WC gives a sheet of HfTiS2Se2 (P2/m) (2 layers) an ionization energy of 5.59 eV.